## BSe, Al_B center in a sheet, site fraction 1/32
vdW-DF3-opt2 results
electron affinity: 3.30 eV

## ordered Ta0.5Nb2.5W in No. 139, (100) slab, thickness t = 9.1 Å
HSE06 results
density of states within about 0.2 eV of the Fermi level: 0.691 states/eV per atom

## AlIrMo5Ru in No. 25, neutral V_Mo center (site 1 of 3), 32 atoms per supercell
LDA results
density of states within about 0.4 eV of the Fermi level: 0.775 states/eV per atom

## CGeSi2 in No. 12, (010) slab, thickness t = 5.3 Å
MVS results
work function: 4.74 eV

## InGa3P3Sb in P3m1, (11-20) surface, 10.1 Å film
HSE06 results
ionization potential: 5.18 eV

## Mn5Ta4V in No. 123
PBEsol results
bulk modulus: 258 GPa

## AsCoNi in No. 189, (10-10) slab, thickness t = 15.6 Å
SG4 results
work function: 4.68 eV

## Ca3GaZn2 in No. 164, (10-10) slab, thickness t = 13.3 Å
PBEsol results
calculated band gap: 0.00 eV

## C3Sc4 in No. 220, Pb_Sc center, site fraction 1/16
M06-SX results
calculated widest gap near the Fermi level: 0.768 eV
calculated gap between filled and empty levels: 0.559 eV
net spin moment of the cell: 1 μB
largest spin moment on one atom: 0.138 μB

## PbS2Sn in No. 14, sheet, 3 layers thick
BEEF-vdW results
electron affinity: 3.29 eV

## Al5Co2Cu2Ru in No. 38
SevenNet-l3i5 (machine-learned potential) results
bulk modulus: 165 GPa

## In2MgSc3, (110) film, around 8 angstroms thick, outermost indium swapped out for thallium
PBEsol results
density of states within about 0.2 eV of the Fermi level: 1.354 states/eV per atom

## ordered WSTe0.5Se0.5 in No. 44
LDA results
remark: doubtful: it includes the strain energy of another functional's geometry
energy of mixing from WSSe and WSTe in the P-6m2 structure: -1.019 meV/atom

## BiK2ScTe4 in No. 10, Se_Te center (next to 2 Bi, 3 K and 1 Sc), site fraction 1/16
DSH results
calculated widest gap near the Fermi level: 2.320 eV
calculated gap between filled and empty levels: 2.320 eV

## Cl2Cu3S2 in No. 199
PBEsol results
volume: 20.1 Å³/atom

## CoIn2 in Fddd, (100) surface, 3.9 Å film
PBEsol+DMFT results
largest lasting moment of a d shell in the paramagnet: 0.917 μB
largest instantaneous moment of a d shell: 1.571 μB
mass enhancement of the quasiparticles: 2.289

## Cu2GaLa2 in No. 127, (101) slab, thickness t = 5.2 Å
SevenNet-l3i5 (machine-learned potential) results
surface energy: 0.64 J/m2

## Co3Cu4 in R-3m
PBEsol results
density of states within about 0.4 eV of the Fermi level: 0.909 states/eV per atom
spin polarisation near the Fermi level: -59.40 %
largest spin moment on one atom: 1.582 μB

## Ge4Mo3Si4Ta in No. 6, neutral C_i center, 24 atoms per supercell
PBEsol results
density of states within about 0.4 eV of the Fermi level: 0.178 states/eV per atom

## B2GdRu2 in No. 70, (001) slab, thickness t = 4.9 Å
r2SCAN results
work function: 3.30 eV

## ordered Zr2N2Te0.25Se0.75 in No. 44
r2SCAN results
energy of mixing from Zr2N2Se and Zr2N2Te in the P63/mmc structure: 9.030 meV/atom

## ordered ZrS1.75Se0.25, sheet
PBEsol results
ionization potential: 6.22 eV

## C3HfSi2 in No. 156, Ta_Si center (site 3 of 4), site fraction 1/16
PBEsol results
substitution energy: 1.55 eV

## LuSBr in Pmmn, P substituting for S, 1 in 8
r²SCAN+D3(BJ) results
lattice constant a: 3.963 Å
lattice constant b: 5.293 Å
lattice constant c: 7.916 Å
mean distance from the doped site to its 4 nearest neighbours: 2.721 Å
change in volume per atom: -0.062 %